Compound, Symmetry, System, Functional, Remark, Result
V-Ru-Ir compound V2Ru3Ir3, P-6m2, "neutral vanadium-on-ruthenium antisite defect, 24-site supercell", r2SCAN meta-GGA, -, mean density of states in a window of roughly ±0.4 eV centred on EF 0.805 states/eV per atom
ordered Sn0.75Ge0.25Se, Cmc21, -, TASK, -, effective mass of electrons 0.23 m₀
potassium gold selenide (KAuSe), Cmcm, "substitutional mercury impurity at the gold site (Hg_{Au}), 1 of 8 replaced", DFT (PBEsol), -, energy of substitution 0.97 eV
Rb5Au3O2, Pbam, "(100) surface, 7.3 Å film", HSE06 hybrid DFT, -, computed E_gap 1.83 eV
Sc-Rh-Ga compound Sc4RhGa3, P4/mmm, "(110) face, thickness t = 11.6 Å", r2SCAN+SOC, doubtful, mean density of states in a window of roughly ±0.2 eV centred on EF 0.618 states/eV per atom
lead titanium niobium oxide (Pb2TiNbO6), P4/mmm, "substitutional hafnium impurity at the titanium site (Hf_{Ti}), 1 of 4 replaced", rev-vdW-DF2, -, mean density of states in a window of roughly ±0.4 eV centred on EF 0.304 states/eV per atom
K2LiRhF6, Fm-3m, -, HSE06 hybrid DFT, -, heat of formation -2.61 eV atom⁻¹
stannite Cu2HgGeS4, I-42m, "substitutional silicon impurity at the copper site (Si_{Cu}), 1 of 8 replaced", PET-OMat-S (machine-learned potential), -, energy of substitution 2.31 eV
Ba2LaRuO6, R-3, "As substituting for O, 1 in 18", r2SCAN+D3(BJ), not the ground state, net magnetic moment of the simulation cell (spin only) 8 μB; maximum spin magnetic moment on a single atom 1.712 μB
rhodium palladium silicide (Rh2PdSi2), P4/mbm, -, HSE06 hybrid DFT, -, mean density of states in a window of roughly ±0.2 eV centred on EF 0.299 states/eV per atom
Sc-Ag compound Sc2Ag3, I4/mmm, -, HSE06 hybrid DFT, -, mean density of states in a window of roughly ±0.4 eV centred on EF 0.493 states/eV per atom
TiPd7Cu4, P-3m1, "(10-10) surface, 11.1 Å film", r2SCAN meta-GGA, doubtful: the cell's symmetry or starting geometry may have kept it from a lower structure, vacuum work function 4.75 eV
Al6PAs5, P-4m2, -, HSE06 hybrid DFT, -, computed largest energy gap near the Fermi level 2.054 eV; computed energy of the lowest unoccupied state relative to the highest occupied state 2.054 eV
ruthenium iridium silicide (Ru2IrSi3), P4/mmm, "(110) face, thickness t = 8.3 Å", HSE06 hybrid DFT, doubtful: it includes the strain energy of another functional's geometry, surface energy 1.04 J/m^2
tungsten germanide (WGe2), I4/mmm, "substitutional zinc impurity at the germanium site (Zn_{Ge}), 1 of 18 replaced", r2SCAN meta-GGA, -, a 3.315 Å; lattice constant c 8.207 Å; average nearest-neighbor distance at the 10-coordinate dopant site 2.721 Å; per-atom volume change ΔV/V0 -0.211 %
Fe-Sn compound Fe3Sn, P63/mmc, "(10-10) face, thickness t = 9.3 Å", PBEsol+DMFT, -, maximum PM-phase persistent d-shell moment 2.228 μB; highest instantaneous on-site magnetic moment of the d electrons 2.559 μB
CeRuSiH, P4/nmm, -, PBEsol+SOC, -, magnetic moment 0.08 Bohr magnetons per atom
Co2FeSi, Fm-3m, "Ge substituting for Si, 1 in 8", r2SCAN meta-GGA, -, energy of substitution 0.87 eV
W-Pt-Cu compound WPt9Cu2, P4/mmm, -, HISS, -, mean density of states in a window of roughly ±0.4 eV centred on EF 0.569 states/eV per atom
In6GaP4As3, P1, "substitutional germanium impurity at the phosphorus site (Ge_{P}) (site 1 of 4), 1 of 8 replaced", DFT (PBEsol), -, computed energy of the lowest unoccupied state relative to the highest occupied state 0.000 eV
Nb-Mn-Fe-Al compound Nb2Mn2FeAl, Cmcm, -, r2SCAN meta-GGA, -, magnetic moment 0.69 Bohr magnetons per atom
scandium bismuth oxide (ScBiO3), Pnma, "(100) face, thickness t = 11.7 Å", SOGGA, doubtful: it includes the strain energy of another functional's geometry, surface energy 0.94 J/m^2
Sc-Ir-Al compound ScIrAl2, Cmcm, "(001) face, thickness t = 3.5 Å", r2SCAN+SOC, -, surface energy 1.84 J/m^2
strontium magnesium oxide (SrMg2O3), Immm, -, r2SCAN meta-GGA, -, a 3.359 Å; cell length b 4.133 Å; lattice constant c 10.54 Å; theoretical density 4.181 g/cc; avg. NN distance rNN 2.120 Å; mean separation ⟨d⟩ between strontium and its 8 closest neighbors 2.687 Å